Calculated properties

When trigonal Pd₂AgSn₂ (No. 164) is calculated with PBEsol (remark: without LO-TO splitting), the highest zone-center phonon is 185 cm⁻¹.
When cubic ZrFe₄Pd (No. 216) is calculated with r²SCAN (remark: without LO-TO splitting), the highest zone-center phonon is 358 cm⁻¹.
When tetragonal Ba₃CaN₂O (No. 123) is calculated with r²SCAN (remark: without LO-TO splitting), the highest zone-center phonon is 402 cm⁻¹.
We ran optB88-vdW on TiCu3 (Pm-3m) (remark: without LO-TO splitting) and found that its highest zone-center phonon is 222 cm⁻¹.
When Ca2Zn3STe4 (R3m) is calculated with PBEsol (remark: without LO-TO splitting), the highest zone-center phonon is 294 cm⁻¹.
We ran PET-MAD-S 1.6 (machine-learned potential) on orthorhombic ordered InP₀.₇₅Sb₀.₂₅ (No. 25) (remark: without LO-TO splitting) and found that its highest zone-center phonon is 318 cm⁻¹.
We ran r²SCAN on PtPd2 (Cmcm) (remark: without LO-TO splitting) and found that its highest zone-center phonon is 214 cm⁻¹.
We ran PBEsol on rhombohedral MgRh₅ (No. 155) (ε_biax = +2.4% in the (0001) plane) (remark: without LO-TO splitting) and found that its highest zone-center phonon is 339 cm⁻¹.
When TaIrCo (P63/mmc) is calculated with MACE-MPA-0 (machine-learned potential) (remark: without LO-TO splitting), the highest zone-center phonon is 233 cm⁻¹.
We ran SevenNet-l3i5 (machine-learned potential) on hexagonal LaCu₂Zn₃ (No. 191) (remark: without LO-TO splitting) and found that its highest zone-center phonon is 209 cm⁻¹.
When unstrained SiC (15R, R3m) is measured, the highest zone-centre phonon is 965 cm⁻¹ (Raman). When 15R-carborundum (No. 160) (ε_biax = -0.8% in the (11-20) plane) is calculated with HSE06 (remark: without LO-TO splitting), the highest zone-center phonon is 976 cm⁻¹.
When tetragonal HfAl₂Mn₃ (No. 123) (strained +1.8% in shear between [100] and [001]) is calculated with MACE-MPA-0 (machine-learned potential) (remark: without LO-TO splitting), the highest zone-center phonon is 256 cm⁻¹.
When monoclinic Cu₂ZnSnSe₃Te (No. 8) (ε_biax = -1.2% in the (001) plane) is calculated with PBEsol (remark: without LO-TO splitting), the highest zone-center phonon is 220 cm⁻¹.
When InAlO3 (R32) is calculated with PET-MAD-S 1.6+D3(BJ) (machine-learned potential) (remark: without LO-TO splitting), the highest zone-center phonon is 694 cm⁻¹.
When Hf2NbV5S12 (P1) (+3.6% biaxial strain in the (001) plane) is calculated with PBEsol (remark: without LO-TO splitting), the highest zone-center phonon is 435 cm⁻¹.
When tetragonal YZnSn₂ (No. 129) (ε_biax = +1% in the (001) plane) is calculated with PBEsol (remark: without LO-TO splitting), the highest zone-center phonon is 180 cm⁻¹.
When HfIr2In (Fm-3m) is calculated with PET-OMAD-S (machine-learned potential) (remark: without LO-TO splitting), the highest zone-center phonon is 172 cm⁻¹.
We ran PBEsol on MgGe3S2Se2 (R-3m) (remark: without LO-TO splitting) and found that its highest zone-center phonon is 267 cm⁻¹.
When rhombohedral ordered In₀.₂Ga₀.₈P₀.₆Sb₀.₄ (No. 160) (ε_biax = -1.5% in the (0001) plane) is calculated with PBEsol (remark: without LO-TO splitting), the highest zone-center phonon is 358 cm⁻¹.
We ran PBEsol on monoclinic ordered In₀.₅GaAl₀.₅NSb (No. 6) (remark: without LO-TO splitting) and found that its highest zone-center phonon is 796 cm⁻¹.
We ran HSE06 on Ti2C (P-3m1) (remark: without LO-TO splitting) and found that its highest zone-center phonon is 641 cm⁻¹.
We ran PBEsol on tetragonal Ra₂AuInO₄ (No. 123) (remark: without LO-TO splitting) and found that its highest zone-center phonon is 639 cm⁻¹.
When Ti2TaSb (P4/mmm) is calculated with MACE-MPA-0 (machine-learned potential) (remark: without LO-TO splitting), the highest zone-center phonon is 181 cm⁻¹.
When tetragonal V₅Fe (No. 123) (using the Ta₅Fe cell parameters) is calculated with PBEsol (remark: doubtful; without LO-TO splitting), the highest zone-center phonon is 185 cm⁻¹.